Calculated properties

Formula & Symmetry & Case & Functional & Result \\
\hline
GeSi8C & R3m & +1.5% biaxial strain in the (10-10) plane & r²SCAN & N(E) within ~0.2 eV of EF 0.040 states/eV per atom; strain energy Es 5.621 meV atom⁻¹; mean in-plane stress (negative in compression) 3.237 GPa \\
A15 V3Ir & Pm-3n & (111) in-plane biaxial strain of +2.4% & HSE06 & N(E) within ~0.2 eV of EF 0.363 states/eV per atom; strain energy Es 21.23 meV atom⁻¹; mean in-plane stress (negative in compression) 10.26 GPa \\
Ni2CuSi & I4/mmm & - & MVS & N(E) within ~0.2 eV of EF 0.521 states/eV per atom; average vF 5.244 10⁵ m/s \\
TaMoCo2 & Cmmm & - & LAK & N(E) within ~0.2 eV of EF 0.890 states/eV per atom; average vF 4.080 10⁵ m/s \\
Ru5Ag3 & Amm2 & - & PBEsol & N(E) within ~0.2 eV of EF 1.081 states/eV per atom; arithmetic mean of the Voigt and Reuss shear moduli 46.93 GPa; Hill-averaged Young's modulus 130.2 GPa; ν (Hill average) 0.388; longitudinal sound velocity vl (polycrystalline) 4.693 km s⁻¹; vt (polycrystal) 2.009 km s⁻¹ \\
La2RhAu & Amm2 & - & PBEsol & N(E) within ~0.2 eV of EF 0.638 states/eV per atom; average vF 4.580 10⁵ m/s; arithmetic mean of the Voigt and Reuss shear moduli 22.18 GPa; Hill-averaged Young's modulus 60.93 GPa; intraband plasma frequency ωp (isotropic average) 4.136 eV; directionally averaged resistivity–mean free path product 15.40 10⁻¹⁶ Ω m² \\
Hf4CN3 & Pmmm & - & optB88-vdW & N(E) within ~0.2 eV of EF 0.296 states/eV per atom \\
LaCuNiGe2 & I-4m2 & - & WC & N(E) within ~0.2 eV of EF 0.450 states/eV per atom \\
MnNi3S4 & P-43m & -2.25% biaxial strain in the (110) plane, other dimensions held & PBEsol & N(E) within ~0.2 eV of EF 0.581 states/eV per atom; strain energy Es 9.316 meV atom⁻¹; mean in-plane stress (negative in compression) -4.232 GPa \\
hexagonal Pd2Ge & P-62m & +5.4% shear deformation between [0001] and [11-20] & LDA & N(E) within ~0.2 eV of EF 0.253 states/eV per atom \\
HfCu2Al & P63/mmc & - & r²SCAN & N(E) within ~0.2 eV of EF 0.305 states/eV per atom \\
ScPt2In & I-4m2 & - & PBEsol & N(E) within ~0.2 eV of EF 0.347 states/eV per atom; average vF 6.205 10⁵ m/s; arithmetic mean of the Voigt and Reuss shear moduli 49.29 GPa; Hill-averaged Young's modulus 134.4 GPa; C11 220.8 GPa; C12 162.8 GPa \\
Mo4W5 & P-3m1 & - & AM05 & N(E) within ~0.2 eV of EF 0.504 states/eV per atom \\
BAl3P2Sb2 & Cm & - & PBEsol & N(E) within ~0.2 eV of EF 0.090 states/eV per atom \\
BaCaNi2Ru2Ge4 & C222 & - & r²SCAN & N(E) within ~0.2 eV of EF 0.368 states/eV per atom \\
GeSe2 & R-3m & - & rVV10 & N(E) within ~0.2 eV of EF 0.571 states/eV per atom; average vF 4.167 10⁵ m/s \\
ZrPd2Al & Fm-3m & in the ZrPd2In lattice & PBEsol & N(E) within ~0.2 eV of EF 0.713 states/eV per atom; average vF 3.950 10⁵ m/s \\
VWIr2 & Cmmm & - & HSE06 & N(E) within ~0.2 eV of EF 0.547 states/eV per atom; average vF 6.208 10⁵ m/s; arithmetic mean of the Voigt and Reuss shear moduli 181.1 GPa; Hill-averaged Young's modulus 462.0 GPa; ν (Hill average) 0.276; longitudinal sound velocity vl (polycrystalline) 5.674 km s⁻¹ \\
PdNiSi & P4/nmm & in the PdNiGe lattice & BEEF-vdW & N(E) within ~0.2 eV of EF 0.181 states/eV per atom \\
NbRuNiAl & F-43m & - & rMS-RPBEl & N(E) within ~0.2 eV of EF 0.946 states/eV per atom; average vF 2.937 10⁵ m/s \\
Ti4PtCu & P4/mmm & in the Ti4PtAg lattice & BEEF-vdW & N(E) within ~0.2 eV of EF 0.753 states/eV per atom \\
LaCo2Si & R-3m & - & rVV10 & N(E) within ~0.2 eV of EF 0.962 states/eV per atom; average vF 2.298 10⁵ m/s \\
Ga3N2As & I-4m2 & - & HSE06 & N(E) within ~0.2 eV of EF 0.053 states/eV per atom \\
WNbFe & Imma & - & LAK & N(E) within ~0.2 eV of EF 0.668 states/eV per atom; spin polarisation of the electronic states near the Fermi level -8.44 %; highest spin moment of any atom 2.359 μB \\
BaLaCu4 & P6/mmm & on the lattice of BaLaZn4 & HSE12s & N(E) within ~0.2 eV of EF 0.605 states/eV per atom \\
In4LaCd & P4/mmm & - & SCAN & N(E) within ~0.2 eV of EF 0.565 states/eV per atom \\
Ag2Al3 & I4/mmm & - & r²SCAN & N(E) within ~0.2 eV of EF 0.228 states/eV per atom; intraband plasma frequency ωp (isotropic average) 8.323 eV; ab-plane unscreened plasma frequency 9.745 eV; c-axis unscreened plasma energy 4.232 eV; directionally averaged resistivity–mean free path product 10.15 10⁻¹⁶ Ω m²; (ρλ)_ab 7.534 10⁻¹⁶ Ω m² \\
Heusler TaNi2Al & - & - & WC & N(E) within ~0.2 eV of EF 0.583 states/eV per atom; average vF 3.643 10⁵ m/s \\
ordered Sr0.5Ca0.5Si2 & P-3m1 & - & rSCAN & N(E) within ~0.2 eV of EF 0.163 states/eV per atom \\
hcp hafnium & P63/mmc & - & optB88-vdW & N(E) within ~0.2 eV of EF 0.820 states/eV per atom; average vF 3.903 10⁵ m/s \\
NbZrTa2N4 & Pmm2 & in the HfZrTa2N4 lattice & HSE06 & N(E) within ~0.2 eV of EF 0.267 states/eV per atom \\
Ti2Ni2Cu2InAl & P-4m2 & on the lattice of Ti2Pt2Cu2InAl & r²SCAN & N(E) within ~0.2 eV of EF 0.548 states/eV per atom \\